orthorhombic Mg$_6$Pd$_5$Sn [Immm]
functional: r2SCAN
energy of formation: -0.61 eV per atom

tetragonal InGaPAs [P$\bar{4}$m2], phosphorus-site selenium (next to 4 In), 1 in 8
functional: PBEsol
substitution energy: 0.13 eV

hexagonal Ta$_3$VN$_4$ [P$\bar{6}$m2], neutral tantalum antisite on the vanadium site, 32-atom cell, from the pure elements
functional: PET-OMat-S (machine-learned potential)
defect formation energy: -0.29 eV

rhombohedral Cu$_3$Al$_2$ [R$\bar{3}$m]
functional: r²SCAN-L
calculated band gap: 0.00 eV
measured: Cu3Al2 (δ): band gap 0 eV (metallic, no gap)

Y2ScN3 [P-3m1], (11-20) surface, 10.0 Å film
functional: LDA
ionization potential: 3.36 eV

monoclinic NiCu$_4$Al$_2$ [Cm], (010)-oriented surface, 3.6 Å film
functional: HSEsol
remark: doubtful: it includes the strain energy of another functional's geometry
surface energy: 1.78 J/m²

orthorhombic In$_4$PAsSb$_2$ [Amm2]
functional: PBEsol
shear modulus (Hill average): 22.94 GPa
Young's modulus (Hill average): 59.71 GPa
Poisson's ratio (Hill average): 0.301
Vickers hardness (empirical estimate): 3.464 GPa
longitudinal speed of sound in a polycrystal: 3.834 km/s
transverse speed of sound in a polycrystal: 2.044 km/s

monoclinic CoCrP$_2$ [P2$_1$/m], (010)-oriented surface, 10.7 Å film
functional: LDA
remark: doubtful: it includes the strain energy of another functional's geometry
surface energy: 2.56 J/m²

tetragonal La$_2$Au$_3$Al$_4$Ge [P$\bar{4}$m2], neutral germanium self-interstitial, 30-atom cell
functional: BEEF-vdW
density of states within about 0.4 eV of the Fermi level: 0.335 states/eV per atom

monoclinic BaAu$_4$As$_2$ [C2/m], (010)-oriented surface, 13.2 Å film
functional: HSE06
remark: doubtful: it includes the strain energy of another functional's geometry
surface energy: 0.60 J/m²

trigonal Sr$_3$Cu$_2$Zn$_2$As$_4$ [P$\bar{3}$m1], copper-site nickel, 1 in 6
functional: HSE06
density of states within about 0.4 eV of the Fermi level: 0.078 states/eV per atom

Au3Cu2Zn3 [P-62m], (10-10) surface, 6.0 Å film
functional: r2SCAN
mean distance to the nearest neighbour: 2.571 Å
distance between the film's outermost nuclei: 4.182 Å
shortest distance between two atoms: 2.487 Å